Calculated properties

* a-Ge15In15Te70: r2SCAN+rVV10 (remark: a learned potential made the glass; this method failed its lab check; its conductivities tend to be low) Allen-Feldman thermal conductivity (600 K) 0.132 W/(m K)
* a-Sb22Ge20Se58: r2SCAN+rVV10 (remark: a learned potential made the glass; this method failed its lab check; its conductivities tend to be low) Allen-Feldman thermal conductivity (100 K) 0.144 W/(m K), Allen-Feldman thermal conductivity (150 K) 0.153 W/(m K), Allen-Feldman thermal conductivity (200 K) 0.156 W/(m K), Allen-Feldman thermal conductivity (250 K) 0.158 W/(m K), Allen-Feldman thermal conductivity (400 K) 0.160 W/(m K), Allen-Feldman thermal conductivity (500 K) 0.161 W/(m K)
* amorphous 53.7In2O3–37.4SnO2–8.9Al2O3 (mol%): r2SCAN+rVV10 (remark: a learned potential made the glass; this method failed its lab check; its conductivities tend to be low) Allen-Feldman thermal conductivity (600 K) 0.878 W/(m K)
* a-As13Se56Te31: r2SCAN+rVV10 (remark: a learned potential made the glass; this method failed its lab check; its conductivities tend to be low) Allen-Feldman thermal conductivity (600 K) 0.136 W/(m K)
* a-Sb43Ge11Se25Te21: r2SCAN+rVV10 (remark: a learned potential made the glass; this method failed its lab check; its conductivities tend to be low) Allen-Feldman thermal conductivity (100 K) 0.147 W/(m K), Allen-Feldman thermal conductivity (150 K) 0.154 W/(m K), Allen-Feldman thermal conductivity (200 K) 0.156 W/(m K), Allen-Feldman thermal conductivity (250 K) 0.157 W/(m K), Allen-Feldman thermal conductivity (400 K) 0.159 W/(m K), Allen-Feldman thermal conductivity (500 K) 0.159 W/(m K)
* amorphous Ge44As26Se20Te10: r2SCAN+rVV10 (remark: a learned potential made the glass; this method failed its lab check; its conductivities tend to be low) Allen-Feldman thermal conductivity (100 K) 0.175 W/(m K), Allen-Feldman thermal conductivity (150 K) 0.188 W/(m K), Allen-Feldman thermal conductivity (200 K) 0.193 W/(m K), Allen-Feldman thermal conductivity (250 K) 0.195 W/(m K), Allen-Feldman thermal conductivity (400 K) 0.198 W/(m K), Allen-Feldman thermal conductivity (500 K) 0.199 W/(m K)
* a-Si93N7 (mass density 2.336 g cm⁻³): r2SCAN+rVV10 (remark: a learned potential made the glass; this method failed its lab check; its conductivities tend to be low) Allen-Feldman thermal conductivity (600 K) 0.850 W/(m K)
* amorphous 53.3HfO2–24.4SrO–11.1La2O3–11.1BaO (mol%): r2SCAN+rVV10 (remark: a learned potential made the glass; this method failed its lab check; its conductivities tend to be low) Allen-Feldman thermal conductivity (100 K) 0.382 W/(m K), Allen-Feldman thermal conductivity (150 K) 0.496 W/(m K), Allen-Feldman thermal conductivity (200 K) 0.575 W/(m K), Allen-Feldman thermal conductivity (250 K) 0.630 W/(m K), Allen-Feldman thermal conductivity (400 K) 0.713 W/(m K), Allen-Feldman thermal conductivity (500 K) 0.737 W/(m K)
* amorphous 80.2HfO2–10.8Lu2O3–5.4Ta2O5–3.6La2O3 (mol%): r2SCAN+rVV10 (remark: a learned potential made the glass; this method failed its lab check; its conductivities tend to be low) Allen-Feldman thermal conductivity (600 K) 0.943 W/(m K)
* amorphous 59.7SiO2–29.8GeO2–10.5Al2O3 (mol%): r2SCAN+rVV10 (remark: a learned potential made the glass; the cells have voids; this method failed its lab check; its conductivities tend to be low) Allen-Feldman thermal conductivity (600 K) 0.902 W/(m K)
* amorphous 78.3SiO2–15.9BaO–5.8B2O3 (mol%): r2SCAN+rVV10 (remark: a learned potential made the glass; this method failed its lab check; its conductivities tend to be low) Allen-Feldman thermal conductivity (100 K) 0.381 W/(m K), Allen-Feldman thermal conductivity (150 K) 0.516 W/(m K), Allen-Feldman thermal conductivity (200 K) 0.611 W/(m K), Allen-Feldman thermal conductivity (250 K) 0.681 W/(m K), Allen-Feldman thermal conductivity (400 K) 0.807 W/(m K), Allen-Feldman thermal conductivity (500 K) 0.854 W/(m K)
* amorphous Hf90Ba10 oxide: r2SCAN+rVV10 (remark: a learned potential made the glass; this method failed its lab check; its conductivities tend to be low) Allen-Feldman thermal conductivity (100 K) 0.394 W/(m K), Allen-Feldman thermal conductivity (150 K) 0.532 W/(m K), Allen-Feldman thermal conductivity (200 K) 0.638 W/(m K), Allen-Feldman thermal conductivity (250 K) 0.714 W/(m K), Allen-Feldman thermal conductivity (400 K) 0.838 W/(m K), Allen-Feldman thermal conductivity (500 K) 0.877 W/(m K)
* amorphous 34.2In2O3–29.5GeO2–18.8SiO2–17.4ZnO (mol%): r2SCAN+rVV10 (remark: a learned potential made the glass; this method failed its lab check; its conductivities tend to be low) Allen-Feldman thermal conductivity (100 K) 0.386 W/(m K), Allen-Feldman thermal conductivity (150 K) 0.494 W/(m K), Allen-Feldman thermal conductivity (200 K) 0.564 W/(m K), Allen-Feldman thermal conductivity (250 K) 0.611 W/(m K), Allen-Feldman thermal conductivity (400 K) 0.685 W/(m K), Allen-Feldman thermal conductivity (500 K) 0.708 W/(m K)
* amorphous Hf51Al34Si15 oxide: r2SCAN+rVV10 (remark: a learned potential made the glass; this method failed its lab check; its conductivities tend to be low) Allen-Feldman thermal conductivity (600 K) 0.986 W/(m K)
* a-Al0.55Si0.45O1.574N0.1: r2SCAN+rVV10 (remark: a learned potential made the glass; this method failed its lab check; its conductivities tend to be low) Allen-Feldman thermal conductivity (600 K) 1.34 W/(m K)
* a-Ge48As13Te39: r2SCAN+rVV10 (remark: a learned potential made the glass; this method failed its lab check; its conductivities tend to be low) Allen-Feldman thermal conductivity (100 K) 0.161 W/(m K), Allen-Feldman thermal conductivity (150 K) 0.170 W/(m K), Allen-Feldman thermal conductivity (200 K) 0.174 W/(m K), Allen-Feldman thermal conductivity (250 K) 0.175 W/(m K), Allen-Feldman thermal conductivity (400 K) 0.177 W/(m K), Allen-Feldman thermal conductivity (500 K) 0.178 W/(m K)